DFT results

We ran RPBE-D3//r2SCAN+rVV10 on CHF3 adsorbed on hydroxylated monoclinic HfO2(001), with 7.6 bridging OH per nm² (coverage 0.95 per nm², intact) (remark: not checked against measurements) and found that its adsorption energy (negative if bound) is -0.25 eV. When an N atom (in C11H24N3Zr; bonded to 2 C and Zr; N-C 1.44 Å, N-Zr 2.08 Å) of reacted ZrCp(NMe2)3 (turned into C11H24N3Zr (with H from the slab, on O)) on a-SiO<sub>2</sub> (4.1 OH/nm²) (coverage 0.69 per nm²) is calculated with r2SCAN ΔSCF on r2SCAN+rVV10 geometries (remark: not checked against measurements; one small patch, and a learned potential made the glass; the surface is metastable, as it has a lower form; other products may be lower), the core-level N 1s binding-energy shift (relative to N bonded to 2 C and Zr in gaseous ZrCp(NMe2)3, a mean over 3 such atoms) is -0.46 eV, the initial-state part of the N 1s shift (relative to N bonded to 2 C and Zr in gaseous ZrCp(NMe2)3, a mean over 3 such atoms) is 0.07 eV and the final-state (screening) part of the N 1s shift (relative to N bonded to 2 C and Zr in gaseous ZrCp(NMe2)3, a mean over 3 such atoms) is -0.53 eV.